First-principles data

- Fe3B2 in P4/mbm, No. 127: DFT (r2SCAN) mass per unit volume 7.11 g cm⁻³, formation energy ΔE_cp relative to the most competing phases -2 meV atom⁻¹, cohesive energy 5.53 eV/atom, density of states at the Fermi energy 0.43 per eV per atom
- MnGe2Se4 in R-3m, No. 166: DFT (r2SCAN) mass per unit volume 5.44 g cm⁻³, formation energy ΔE_cp relative to the most competing phases 57 meV atom⁻¹, cohesive energy 3.43 eV/atom, density of states at the Fermi energy 0.25 per eV per atom